| crystal | space group | system | method | remark | result |
|---|---|---|---|---|---|
| orthorhombic FeLiCsS₂ | #67 | - | WC | - | largest spin moment on one atom 3.158 μB |
| rhombohedral Cr₂MnGeS₆ | #146 | - | r²SCAN+rVV10 | - | largest spin moment on one atom 4.326 μB |
| rhombohedral AlCuF₆ | #148 | - | PBEsol | - | largest spin moment on one atom 1.114 μB; shear modulus (Hill average) 50.71 GPa; Young's modulus (Hill average) 114.5 GPa; elastic constant C11 101.8 GPa; elastic constant C12 -7.19 GPa; elastic constant C13 42.67 GPa |
| monoclinic Ga₂MnO₄ (010) | #12 | 7.5 Å thin film | HSE06 | not the ground state | largest spin moment on one atom 4.414 μB |
| scheelite-type UGeO₄ (001) | - | 5.5 Å thin film | PBEsol+SOC | - | largest spin moment on one atom 1.568 μB; largest orbital moment on one atom, in size 2.136 μB |
| NaErCl4 | P2/c | (001) surface, 10.2 Å film | PBEsol+SOC | - | largest spin moment on one atom 2.675 μB; largest orbital moment on one atom, in size 3.352 μB |
| monoclinic Co₂P₂O₇ (010) | #14 | 4.8 Å thin film | r²SCAN+rVV10 | not the ground state | largest spin moment on one atom 2.609 μB |
| tetragonal MoV₂TiO₁₀ | #75 | neutral Va_O defect (next to 1 Mo and 1 V), 28-atom supercell | r2SCAN | doubtful: differences from other cells or methods may come from unequal k-meshes, smearings or other settings | largest spin moment on one atom 0.680 μB |